DFT results

Within r²SCAN, Al12 Ca1 O19 [P6₃mc, hexagonal] is found to have a mass per unit volume of 3.79 g cm⁻³, an E_hull (compound itself excluded from the hull) of 2 meV/atom and a cohesive energy of 6.41 eV per atom. Experiment gives Al12 Ca1 O19 (hibonite, P63/mmc) a density of 3.69 g/cm³. Within optB86b-vdW, PdSe2 [Pa-3] is found to have a mass per unit volume of 7.29 g cm⁻³, an E_hull (compound itself excluded from the hull) of 37 meV/atom and a total density of states (TDOS) at EF of 0.57 per eV per atom. As measured, PdSe2 (distorted pyrite-type orthorhombic, Pbca) has a density of 6.77 g/cm³. Within vdW-DF3-opt2, CdI2-type SiS₂ [P3̄m1, trigonal] is found to have a mass per unit volume of 2.82 g cm⁻³ and an E_hull (compound itself excluded from the hull) of 48 meV/atom. As measured, SiS2 (Ibam) has a density of 2020 kg/m³ (298 K). Within r²SCAN, Ba3 O9 Sc4 [R3̄, rhombohedral] is found to have a mass per unit volume of 5.30 g cm⁻³ and a cohesive energy of 6.51 eV per atom. Er1 Ga3 Os1 [Pm3̄m, cubic] was studied in r²SCAN, where its mass per unit volume equals 11.02 g cm⁻³, its E_hull (compound itself excluded from the hull) equals -1 meV/atom and its total density of states (TDOS) at EF equals 0.34 per eV per atom. La1 P1 Rh1 [I4₁md, tetragonal] was studied in r²SCAN, where its mass per unit volume equals 7.32 g cm⁻³, its E_hull (compound itself excluded from the hull) equals -19 meV/atom and its total density of states (TDOS) at EF equals 0.50 per eV per atom. O6 Pd1 V2 [P1̄, triclinic] was studied in r2SCAN+U, where its mass per unit volume equals 4.07 g cm⁻³ and its E_hull (compound itself excluded from the hull) equals 9 meV/atom. Mg1 Rh1 Sn2 [Cmcm, orthorhombic] was studied in r²SCAN, where its mass per unit volume equals 7.44 g cm⁻³, its cohesive energy equals 3.82 eV per atom and its total density of states (TDOS) at EF equals 0.316 per eV per atom. Ag1 Cl6 Cs2 Sc1 [Fm3̄m, cubic] was studied in r²SCAN, where its mass per unit volume equals 3.65 g cm⁻³, its E_hull (compound itself excluded from the hull) equals -17 meV/atom and its cohesive energy equals 3.69 eV per atom. In5 P3 S3 [Cm, monoclinic] was studied in r²SCAN, where its mass per unit volume equals 4.35 g cm⁻³, its E_hull (compound itself excluded from the hull) equals 36 meV/atom and its cohesive energy equals 3.34 eV per atom. Ge1 Sb4 Se7 [P3̄m1, trigonal] was studied in vdW-DF-cx, where its mass per unit volume equals 5.99 g cm⁻³, its E_hull (compound itself excluded from the hull) equals -3 meV/atom and its total density of states (TDOS) at EF equals 0.00 per eV per atom. Cl3 N1 Sc3 [R3̄, rhombohedral] was studied in r2SCAN+rVV10, where its mass per unit volume equals 3.24 g cm⁻³, its E_hull (compound itself excluded from the hull) equals 28 meV/atom, its cohesive energy equals 5.18 eV per atom and its total density of states (TDOS) at EF equals 0.33 per eV per atom.